Q: What does r2SCAN give for La2GeI2 (R-3m)?
A: The density is 5.13 g/cm^3, the E_hull (compound itself excluded from the hull) is -25 meV/atom and the atomization energy per atom is 4.36 eV per atom.

Task: estimate the r2SCAN result for KNaFe2AuO3 (C2).
Answer: E_FM − E_min (minimum over collinear and non-collinear orders) 203 meV per magnetic atom

Q: What does r2SCAN give for La2Mn4Si3H2 (I4/mmm)?
A: The formation enthalpy is -0.54 eV per atom.

Q: What does r²SCAN+rVV10 give for NaNbV2O8 (P21)?
A: The V/N is 12.7 Å^3/atom.

Q: What does r²SCAN with spin-orbit coupling give for ZrRhAs (F-43m)?
A: The r²SCAN valence-band split-off gap Δ_so is 0.165 eV, the VB-edge spin splitting Δ_v from r2SCAN is 1 meV, the r²SCAN spin-splitting energy ΔE at the CBM is 0.000 meV and the ΔE_valley (VBM, r2SCAN) is 0.000 meV.

Q: What does r²SCAN+U give for TiOF2 (Amm2) (element: K)?
A: The average binding energy of interstitial K is 2.78 eV per atom, the average K intercalation voltage is 2.78 V, the relative volume change on filling with potassium is 2.9 %, the potassium atoms accommodated per host formula unit is 0.33 and the energy above the convex hull of competing phases when fully loaded with potassium is 45 meV/atom.

Q: What does mBJ give for LiAgAl2S4 (Pc)?
A: The calculated TB-mBJ direct–fundamental bandgap difference ΔE_g is 0.19 eV.

Q: What does DD-r²SCANH with spin-orbit coupling give for MoO3 (P4/ncc)?
A: The smallest vertical gap relative to the band gap E_g, both from DD-r2SCANH is 0.02 eV.

Q: What does r²SCAN+U+rVV10 give for Pb2MnVO6 (Cm)?
A: The maximum local magnetic moment is 3.24 μB, the magnetisation μ_0M is 0.00 T and the energy of the lowest non-ferromagnetic order relative to the ferromagnetic state is -2 meV per magnetic atom.

Task: estimate the r²SCAN+rVV10, harmonic result for Ca4SbAsO (I4mm).
Answer: lowest zone-center optical phonon frequency from r2SCAN (imaginary modes shown as negative) 92 1/cm, r2SCAN maximum zone-center phonon frequency without the nonanalytic correction 390 1/cm, lowest r2SCAN vibrational frequency among modes that double the unit cell (negative for an imaginary mode) 49 1/cm, r2SCAN most negative phonon frequency (0 if no imaginary modes) 0 1/cm, max. phonon freq. (r2SCAN) 458 1/cm and ⟨ω_ph⟩ (r2SCAN) 187 1/cm

Q: What does HSE06 give for Mg2TaN3 (C2/c)?
A: The formation enthalpy is -1.17 eV per atom.

Task: estimate the r²SCAN+rVV10 result for Tl3SbS3 (R3m).
Answer: calculated smallest valence-to-conduction band separation at the same k-point 1.59 eV

Task: estimate the r²SCAN+rVV10 result for caesium germanium iodide (R3m).
Answer: formation enthalpy -0.93 eV per atom

Task: estimate the r²SCAN+rVV10 result for thallium bismuth ditelluride (R-3m).
Answer: bulk modulus 35 GPa

Q: What does r2SCAN give for La2Ti2Ta2N5 (R-3m)?
A: The calculated E_gap is 0.00 eV.

Q: What does r2SCAN give for Na3RuO4 (C2/m)?
A: The maximum local magnetic moment is 1.45 μB, the magnetisation μ_0M is 0.00 T and the energy of the lowest non-ferromagnetic order relative to the ferromagnetic state is -18 meV per magnetic atom.

Task: estimate the r²SCAN+U result for trilithium hexafluoroaluminate (P-31m).
Answer: magnetic moment 0.00 μB per atom

Task: estimate the PBE result for AlVO4 (P6422).
Answer: formation enthalpy -2.64 eV per atom

Task: estimate the r²SCAN+rVV10 result for K7Si3C32F21 (P1).
Answer: formation enthalpy -1.56 eV per atom

Task: estimate the HSE06 result for CuAl4P3S2 (I-4m2).
Answer: calculated smallest valence-to-conduction band separation at the same k-point 2.12 eV

Q: What does PBE give for HfZrCl8 (P2)?
A: The density is 2.58 g/cm^3, the E_hull (compound itself excluded from the hull) is 0 meV/atom and the atomization energy per atom is 4.27 eV per atom.

Task: estimate the HSE06, on the structure from r²SCAN+rVV10 result for SrLaTcN4 (P21).
Answer: high-frequency dielectric constant (HSE06) 5.12

Q: What does r2SCAN give for BaCuGaH6 (P3m1)?
A: The V/N is 13.0 Å^3/atom.

Task: estimate the evGW0 result for RbNa2BO3 (Pmmn).
Answer: calculated E_gap 6.85 eV